Computed values

overall reaction WCl6(g) + (3/2) N2H4(g) = W(s) + (3/2) N2(g) + 6 HCl(g) by ωB97M-V with measured sublimation enthalpies (remark: this method missed its lab check) → ΔHr at 298 K -1.66 eV
reaction Ir(EtCp)(chd)(g) + 39/2 O3(g) → Ir(s) + C6H6(g) + 7 CO2(g) + 39/2 O2(g) + 11/2 H2O(g), chd: 1,3-cyclohexadiene by CCSD(T) with measured sublimation enthalpies → ΔHr at 298 K -73.54 eV
reaction Mo(C6H6)2(g) + 3 SiH2Cl2(g) → MoSi2(s) + 2 C6H6(g) + SiCl2(g) + H2(g) + 4 HCl(g) by ωB97M(2) with measured sublimation enthalpies and rev-vdW-DF2's formation energy of the solid (remark: the same calculation in ωB97M-V missed its lab check) → ΔHr at 298 K 1.59 eV
reaction Ti(CH3)2Cp2(g) + 16 H2(g) → Ti(s) + 12 CH4(g) by CCSD(T) with measured sublimation enthalpies → ΔHr at 298 K -9.85 eV
the reaction Co(iPr-amd)2(g) + 6 HCHO(g) → Co(s) + 6 C2H2(g) + 4 HCN(g) + 6 CO(g) + 15 H2(g), iPr-amd: N,N'-diisopropylacetamidinate by ωB97M(2) with measured sublimation enthalpies (remark: the same calculation in ωB97M-V missed its lab check) → ΔHr at 298 K 21.82 eV
reaction Al(CH3CH(CH2)CH3)3(g) + Ru(dmbd)(CO)3(g) → RuAl(s) + dmbd(g) + 3 CH3C(CH2)CH3(g) + 3 CO(g) + 3/2 H2(g), dmbd: 2,3-dimethylbutadiene by CCSD(T) with measured sublimation enthalpies and rev-vdW-DF2's formation energy of the solid → ΔHr at 298 K 2.50 eV
reaction Cu(hfac)(cod)(g) + [Al(N(CH3)2)3]2(g) → CuAl(s) + Al(N(CH3)2)2(hfac)(g) + cod(g) + 4 CH3NCH2(g) + 2 H2(g), cod: 1,5-cyclooctadiene, hfac: hexafluoroacetylacetonate by ωB97M(2) with measured sublimation enthalpies and rev-vdW-DF2's formation energy of the solid (remark: the same calculation in ωB97M-V missed its lab check) → ΔHr at 298 K 5.78 eV
reaction MoOF4(g) + 3/16 chd(g) → Mo(s) + 1/8 CF4(g) + CF2O(g) + 3/2 HF(g), chd: 1,3-cyclohexadiene by CCSD(T) with measured sublimation enthalpies → ΔHr at 298 K 1.42 eV
reaction Pt(CH3)2(cod)(g) + 10 HCOOH(g) → Pt(s) + 20 CO(g) + 19 H2(g), cod: 1,5-cyclooctadiene by ωB97M-V with measured sublimation enthalpies (remark: this method missed its lab check) → ΔHr at 298 K 15.73 eV
the reaction 1/2 [Cu(iPr-amd)]2(g) → Cu(s) + 1/2 HiPr-amd(g) + 1/2 CH3CH(CH3)NC(CH3)NC(CH3)CH3(g), HiPr-amd: N,N'-diisopropylacetamidine, iPr-amd: N,N'-diisopropylacetamidinate by ωB97M(2) with measured sublimation enthalpies (remark: the same calculation in ωB97M-V missed its lab check) → ΔHr at 298 K 0.32 eV
reaction 9 Cu(hfac)(vtms)(g) + 67 [Al(CH3)2Cl]2(g) + 117/2 H2(g) → Cu9Al4(s) + 63 AlH(CH3)2(g) + 67 Al(CH3)Cl2(g) + 9 vtms(g) + 18 C2H2(g) + 18 CO(g) + 66 CH3(g) + 54 HF(g), hfac: hexafluoroacetylacetonate, vtms: vinyltrimethylsilane, SiC5H12 by CCSD(T) with measured sublimation enthalpies and rev-vdW-DF2's formation energy of the solid → ΔHr at 298 K 259.07 eV
the reaction ScCp3(g) + SiH3CH3(g) → ScSi(s) + 43/14 CpH(g) + 9/14 CH4(g) by ωB97M-V with measured sublimation enthalpies and rev-vdW-DF2's formation energy of the solid (remark: this method missed its lab check) → ΔHr at 298 K 1.66 eV
the reaction Ti(CH3)2Cp2(g) + 12 H2(g) + 2 SiH4(g) → TiSi2(s) + 12 CH4(g) by CCSD(T) with measured sublimation enthalpies and rev-vdW-DF2's formation energy of the solid → ΔHr at 298 K -12.12 eV